Task: estimate the DFT-r2SCAN result for Pb2CuNpO6 (space group C2/m).
Answer: electron mass (along c) 2.8 m_e and electron mass (along b) 3.2 m_e

Q: What does r2SCAN+rVV10 give for NaLaCdCl6 (space group P-31c)?
A: The electron mass (in the ab plane) is 5.7 m_e and the electron mass (along c) is 14 m_e.

Q: What does r2SCAN+rVV10 give for Cs2Yb2BiAs (space group P4mm)?
A: The electron mass (in the ab plane) is 0.33 m_e and the electron mass (along c) is 0.80 m_e.

Task: estimate the DFT-r2SCAN result for CsC2N5 (space group C2/c).
Answer: electron mass (at 10° from the normal to the ab plane) 4.0 m_e, electron mass (along b) 4.2 m_e and electron mass (at 10° from a) 12 m_e